crystal & symmetry & method & result \\
\hline
Sn2Zr2Y3Sb & I4/mmm & DFT (r2SCAN) & shear modulus 36 GPa; Young's modulus 93 GPa \\
Cd3SiO5 & P42/mcm & DFT (r2SCAN) & volume 13.0 Å³/atom \\